{"formula": "MnNi5Ga6", "sg": "Immm", "case": "under biaxial strain of -1% in the (001) plane", "xc": "DFT (PBEsol)", "remark": "not the ground state", "maximum first-shell bond length around gallium [Å]": 3.007, "out-of-plane strain ε_⊥ for the (001) orientation [%]": 0.945}
{"formula": "AlGa3Te3Se", "sg": "Cm", "case": "under biaxial strain of +0.5% in the (001) plane", "xc": "HSE06+D3", "maximum first-shell bond length around gallium [Å]": 2.652, "out-of-plane strain ε_⊥ for the (001) orientation [%]": -0.367}
{"formula": "digallium pentatelluride", "sg": "Cmc21", "xc": "HSE06+D3", "maximum first-shell bond length around gallium [Å]": 2.688}
{"formula": "Al4GaNP4", "sg": "Imm2", "case": "-2% uniaxial strain along [001]", "xc": "r2SCAN meta-GGA", "maximum first-shell bond length around gallium [Å]": 2.349, "average Poisson strain [%]": 0.672}
{"formula": "Zn2In2GaGe", "sg": "P1", "case": "under biaxial strain of +1.6% in the (001) plane", "xc": "r2SCAN meta-GGA", "maximum first-shell bond length around gallium [Å]": 2.759, "out-of-plane strain ε_⊥ for the (001) orientation [%]": -1.103}
{"formula": "Ga2SeS", "sg": "P2/m", "case": "-1% uniaxial strain along [010]", "xc": "DFT (PBEsol)", "maximum first-shell bond length around gallium [Å]": 2.523, "average Poisson strain [%]": 0.394}
{"formula": "Mn3Ir4Ga", "sg": "Pmmm", "case": "-2.4% biaxial strain in the (001) plane", "xc": "DFT (PBEsol)", "remark": "doubtful", "maximum first-shell bond length around gallium [Å]": 2.773, "out-of-plane strain ε_⊥ for the (001) orientation [%]": 2.267}
{"formula": "beta-Ga2Se3", "sg": "Cc", "case": "+0.5% uniaxial strain along [010]", "xc": "HSE06 hybrid DFT", "maximum first-shell bond length around gallium [Å]": 2.472, "average Poisson strain [%]": -0.094}
{"formula": "Au2GaSn2", "sg": "Cmc21", "case": "under uniaxial strain of +1.2% in the [010] direction", "xc": "r2SCAN meta-GGA", "maximum first-shell bond length around gallium [Å]": 2.755, "average Poisson strain [%]": -0.470}
{"formula": "Ga5AlP2As4", "sg": "Pmm2", "xc": "r2SCAN meta-GGA", "maximum first-shell bond length around gallium [Å]": 2.445}
{"formula": "In4GaP3As2", "sg": "Imm2", "case": "under biaxial strain of +2% in the (001) plane", "xc": "HSE06 hybrid DFT", "maximum first-shell bond length around gallium [Å]": 2.477, "out-of-plane strain ε_⊥ for the (001) orientation [%]": -2.015}
{"formula": "In3Ga3PSb5", "sg": "Pm", "case": "+1.6% uniaxial strain along [001]", "xc": "r2SCAN meta-GGA", "maximum first-shell bond length around gallium [Å]": 2.697, "average Poisson strain [%]": -0.295}
{"formula": "Al2InGa5As7Sb", "sg": "Pm", "case": "-0.5% uniaxial strain along [001]", "xc": "r2SCAN meta-GGA", "maximum first-shell bond length around gallium [Å]": 2.507, "average Poisson strain [%]": 0.099}
{"formula": "Ga2AlN2P", "sg": "Imm2", "xc": "r2SCAN meta-GGA", "maximum first-shell bond length around gallium [Å]": 2.026}
{"formula": "gallium(III) chloride", "sg": "P-1", "xc": "r2SCAN+D3(BJ)", "maximum first-shell bond length around gallium [Å]": 2.302}
{"formula": "LaPtPd2Ga2", "sg": "Cmmm", "xc": "r2SCAN meta-GGA", "maximum first-shell bond length around gallium [Å]": 2.579}
{"formula": "Ni3Cu2Ga", "sg": "Cmmm", "case": "under uniaxial strain of +2% in the [001] direction", "xc": "r2SCAN meta-GGA", "maximum first-shell bond length around gallium [Å]": 2.589, "average Poisson strain [%]": -0.885}
{"formula": "copper gallium telluride", "sg": "Pm", "case": "under biaxial strain of -0.8% in the (001) plane", "xc": "r2SCAN+D3(BJ)", "maximum first-shell bond length around gallium [Å]": 2.707, "out-of-plane strain ε_⊥ for the (001) orientation [%]": 0.838}
{"formula": "CeGa", "sg": "Cmcm", "case": "-2% biaxial strain in the (001) plane", "xc": "DFT (PBEsol)", "maximum first-shell bond length around gallium [Å]": 2.573, "out-of-plane strain ε_⊥ for the (001) orientation [%]": 1.491}
{"formula": "Cu2Ga4S6IBr", "sg": "P1", "case": "at 1.5 GPa", "xc": "HSE06 hybrid DFT", "maximum first-shell bond length around gallium [Å]": 2.513, "dilatation ΔV/V [%]": -3.241}
{"formula": "Cu2ZnGa2S5", "sg": "Cm", "case": "under biaxial strain of -1.2% in the (010) plane", "xc": "r2SCAN meta-GGA", "maximum first-shell bond length around gallium [Å]": 2.328, "out-of-plane strain ε_⊥ for the (010) orientation [%]": 0.902}
{"formula": "Al5Ga3N8", "sg": "C222", "case": "under uniaxial strain of -1.5% in the [100] direction", "xc": "HSE06 hybrid DFT", "maximum first-shell bond length around gallium [Å]": 2.122, "average Poisson strain [%]": 0.309}
{"formula": "Ga4AlP2As3", "sg": "Imm2", "case": "under biaxial strain of +1.2% in the (010) plane", "xc": "r2SCAN meta-GGA", "maximum first-shell bond length around gallium [Å]": 2.463, "out-of-plane strain ε_⊥ for the (010) orientation [%]": -0.600}
{"formula": "Ga2Al8P4Sb5As", "sg": "C2", "case": "under biaxial strain of +2% in the (001) plane", "xc": "HSE06 hybrid DFT", "maximum first-shell bond length around gallium [Å]": 2.628, "out-of-plane strain ε_⊥ for the (001) orientation [%]": -1.889}
{"formula": "Mg6Pd2AlGa", "sg": "Pmm2", "case": "under uniaxial strain of +0.5% in the [010] direction", "xc": "r2SCAN meta-GGA", "maximum first-shell bond length around gallium [Å]": 3.009, "average Poisson strain [%]": -0.087}
{"formula": "Ta5Ga6", "sg": "Cmmm", "case": "at 20 GPa", "xc": "r2SCAN meta-GGA", "maximum first-shell bond length around gallium [Å]": 2.828, "dilatation ΔV/V [%]": -9.202}
{"formula": "Ba2Ag2Zn4GaPb", "sg": "C2", "case": "-0.8% uniaxial strain along [010]", "xc": "r2SCAN meta-GGA", "maximum first-shell bond length around gallium [Å]": 2.630, "average Poisson strain [%]": 0.287}
{"formula": "HfCuGa2", "sg": "Cmcm", "case": "at 4 GPa", "xc": "r2SCAN meta-GGA", "maximum first-shell bond length around gallium [Å]": 3.211, "dilatation ΔV/V [%]": -2.872}
{"formula": "Zr3Ga3Al2", "sg": "Pmmm", "case": "under biaxial strain of +0.75% in the (100) plane", "xc": "r2SCAN meta-GGA", "maximum first-shell bond length around gallium [Å]": 3.195, "out-of-plane strain ε_⊥ for the (100) orientation [%]": -0.573}
{"formula": "Co5Ga6", "sg": "Immm", "case": "-2% uniaxial strain along [100]", "xc": "r2SCAN meta-GGA", "maximum first-shell bond length around gallium [Å]": 3.036, "average Poisson strain [%]": 0.558}
{"formula": "BaRu2Ga5", "sg": "Immm", "case": "under biaxial strain of -0.5% in the (001) plane", "xc": "r2SCAN meta-GGA", "maximum first-shell bond length around gallium [Å]": 3.216}
{"formula": "RuGa2", "sg": "Fddd", "case": "under biaxial strain of -0.5% in the (001) plane", "xc": "HSE06 hybrid DFT", "maximum first-shell bond length around gallium [Å]": 2.760, "out-of-plane strain ε_⊥ for the (001) orientation [%]": 0.322}